{"compound": "AgIn2F7", "space_group": "R-3m", "method": "r2SCAN shifted to the HSE06 gap", "calculated onset above band gap [eV]": 1.02, "onset of direct absorption at 10 per μm [eV]": 6.39, "direct absorption at 589 nm [per μm]": 0.00, "efficiency of an ideal solar cell 0.5 μm thick by direct absorption [%]": 2.4}